Computed values

With PBEsol, we obtain for EuH2 (Pnma) a net spin moment of 2.33 μB per atom.